Computed values

Formula	Symmetry	System	Method	Remark	Result
Au₂AsPO₈	C2	-	LDA	-	me* 3.12 m₀
Ti₄CuAg	P4/mmm	on the lattice of Ti4AuAg	r2SCAN	-	ρλ along the c-axis 25.00 10⁻¹⁶ Ω m²
Cd₂HgIn₃Sb₃S₃	Cm	-	HSE06	doubtful: the gap is so narrow that the bands may be inverted	me* 0.06 m₀
chalcopyrite MgSiP₂	I-42d	+1.5% shear strain between [100] and [001]	PBEsol	doubtful	total (electronic + ionic) dielectric constant 11.4
LaAuOSe	P4/nmm	-	r2SCAN+D3(BJ)	-	me* 0.24 m₀
HfZr3Ta4N4	I4mm	-	LDA	doubtful: it includes the strain energy of another functional's geometry	heat of formation -1.40 eV/atom
SrSnN2O8	C2/m	-	r2SCAN	-	N-site bond length averaged over the 4 nearest neighbours 1.376 angstrom
MgCdZnSe₃	P1	-	PBEsol	-	total (electronic + ionic) dielectric constant 9.4